Task: estimate the rev-vdW-DF2 result for the reaction TaCl5* + SiCl3* → TaCl4* + SiCl4* on the Si-terminated TaSi2(10-12) surface (remark: this method puts whole depositions too far uphill).
Answer: ΔE of reaction with adsorbates at infinite separation 0.65 eV

Q: What does PBE0-D3(BJ)//ωB97X-D3(BJ) (ωB97X-V for some structures) give for the gas-phase oxidative addition Ru(cymene) + SiH4 → RuH(cymene)(SiH3) (cymene: p-cymene) (remark: the same calculation in ωB97M-V missed its lab check on transition metals' reaction enthalpies)?
A: The ΔHr(T = 298 K) is -238.0 kJ mol⁻¹.

Task: estimate the RPBE//rev-vdW-DF2 result for Br loss from SiBr2Cl* to give SiBrCl* and Br* on Si-terminated C49-TiSi2(021) (a axis shortest, b axis longest).
Answer: intrinsic activation energy of the surface step, from the adsorbed reactant 0.56 eV

Task: estimate the transition-state theory on ωB97M-V//r2SCAN+rVV10 result for HfCl4 adsorbed on alpha-cristobalite SiO2(101) with a surface Cl concentration of 4.9 atoms nm⁻² (cell footprint 1.63 nm²) (remark: not checked against measurements).
Answer: lg(k_des/s⁻¹), molecular desorption, T = 150 °C 12.5

Task: estimate the transition-state theory on r2SCAN+rVV10 result for the reaction Si-H* + HfCl4 → Si-Cl* + HfHCl3 (ligand's swap with surface hydrogen) on Si(100)-(2×1):H, one H per surface dimer atom (cell cross-section 1.18 nm² parallel to the surface) (remark: not checked against measurements; the products lie above the transition state).
Answer: base-10 logarithm of the per-site rate (s⁻¹, per free site) of barrier crossing from the gas at 1 Torr and 100 °C -9.6, base-10 logarithm of the per-site rate (s⁻¹, per free site) of barrier crossing from the gas at 1 Torr and 200 °C -7.5, base-10 logarithm of the per-site rate (s⁻¹, per free site) of barrier crossing from the gas at 1 Torr and 300 °C -6.0, base-10 logarithm of the per-site rate (s⁻¹, per free site) of barrier crossing from the gas at 1 Torr and 400 °C -5.0, log₁₀ of the first-order rate constant for reaction from the adsorbed state, in s⁻¹, at 100 °C -3.3 and log₁₀ of the first-order rate constant for reaction from the adsorbed state, in s⁻¹, at 200 °C 0.0

Q: What does CCSD(T)//ωB97X-D3(BJ) give for the reaction Rh(OH)2(g) + e⁻ → Rh(OH)⁺(g) + OH⁻(g) + e⁻ (remark: not checked against measurements; a ground state's spin is unsure)?
A: The thermochemical threshold at 0 K is 9.98 eV.

Q: What does LAK on r2SCAN geometries give for an O atom (bonded to 1 In and 3 Zn at 1.87 to 2.25 Å) in amorphous In-Ga-Zn-O (In:Ga:Zn = 3:1:2) (pristine structure from quench run 5) (remark: such values missed their lab check; a learned potential made the glass)?
A: The ¹⁷O quadrupole coupling C_Q (eQV_zz/h) is 1.58 MHz.

Q: What does RPBE-D3(0) on r2SCAN+rVV10 geometries give for one Kr atom on free-standing graphene with a ten-atom hole (two fused rings) whose 8 rim atoms each carry one H (remark: r2SCAN+rVV10 missed its lab check on the few such cases measured; partly strain, at r2SCAN+rVV10's lattice constant)?
A: The ΔE (free gas → permeation TS) is 0.11 eV and the diffusion barrier through the sheet, starting from the physisorption site is 0.25 eV.